According to HSE, a (010)-oriented La2FeCoCGe2 surface (Cm) (6.0-Å-thick slab) has a work function Φ of 3.51 eV.

According to r²SCAN, the (11-20) surface of Co2Ni7 (P-31m) (8.5 Å film) has a work function Φ of 4.61 eV.

At the EV93 level, the (100) surface of magnesium lanthanum rhodium germanide MgLaRhGe2 (I-4m2) (12.5-Å-thick slab) shows a work function Φ of 3.16 eV.

According to GGA-PBEsol, a (11-20)-oriented Zr2TaSiC4 surface (P3m1) (5.1-Å-thick slab) (remark: doubtful: this method may have relaxed the cell to another structure than the given one) has a work function Φ of 3.61 eV.

According to mBEEF, the (110) surface of YSc2Cu intermetallic (Cmcm) (8.5-Å-thick slab) has a work function Φ of 3.38 eV.

According to r²SCAN, the (100) surface of Au3InSb2 (I4/mmm) (5.9 Å film) has a work function Φ of 4.56 eV.

According to r²SCAN, the (101) surface of Zr5Al3 (I4/mcm) (12.0 Å film) has a work function Φ of 3.74 eV. As measured, Zr5Al3 (phase not stated) has a work function of 3 eV (1550 K, approximate).

At the optB88-vdW level, the (11-20) surface of barium palladium phosphide BaPdP (P-6m2) (8.3-Å-thick slab) shows a work function Φ of 3.15 eV.

According to HISS, the (110) surface of MgRuNiGa intermetallic (F-43m) (6.3-Å-thick slab) has a work function Φ of 4.40 eV.

At the GGA-PBEsol level, a slab model of the (10-10) surface of Y3CuAl5 intermetallic (≈12-Å-thick layer with the outermost Y substituted by Lu, indices in the ordered crystal's lattice basis) shows a work function Φ of 3.60 eV.

At the GGA-PBEsol level, the (110) surface of MgMo4Ir5 intermetallic (P4/mmm) (5.9-Å-thick slab) shows a work function Φ of 4.72 eV.

According to r²SCAN+rVV10, the (11-20) surface of Ni2CuAl4 intermetallic (R3m) (4.1-Å-thick slab) has a work function Φ of 4.40 eV.

According to HSE, the (010) surface of Ca2Ir2InSn3 intermetallic (Cm) (10.8-Å-thick slab) has a work function Φ of 4.06 eV.

According to GGA-PBEsol, a slab model of the (110) surface of Sr4Mg3Ag intermetallic (≈11-Å-thick layer with the outermost Sr substituted by Ba, indices in the ordered crystal's lattice basis) has a work function Φ of 2.62 eV.

According to vdW-DF3-opt2, the (010) surface of InBiTe (Pnma) (4.4 Å film) has a work function Φ of 5.07 eV.

According to r²SCAN, a (111)-oriented Cu3Au-type PtCu3 surface (4.2-Å-thick slab) has a work function Φ of 5.07 eV.

At the HSE level, the (001) surface of TiNbAu (P4/nmm) (9.2 Å film) shows a work function Φ of 4.43 eV.

According to r²SCAN, a slab model of the (110) surface of CaMgY2 intermetallic (ca. 8 Å thick, in the ordered crystal's own setting) has a work function Φ of 3.09 eV.

According to LDA, a (111)-oriented Mg6Si2N surface (Fm-3m) (19.5-Å-thick slab) has a work function Φ of 4.08 eV.

At the GGA-PBEsol level, the (010) surface of Y6Bi3TeSe2 (C2/m) (19.2 Å film) shows a work function Φ of 3.32 eV.

At the HSE level, the (10-10) surface of La3Rh2In3 intermetallic (P-62m) (13.2-Å-thick slab) shows a work function Φ of 2.52 eV.

According to HSE, the (11-20) surface of vanadium hafnium niobium carbide VHfNbC3 (P3m1) (7.8-Å-thick slab) has a work function Φ of 3.64 eV.

According to r²SCAN, the (100) surface of TiRh2Sn intermetallic (I4/mmm) (6.1-Å-thick slab) has a work function Φ of 4.31 eV.

According to HSE, the (010) surface of NbCuSn intermetallic (Pnma) (5.8-Å-thick slab) has a work function Φ of 4.65 eV.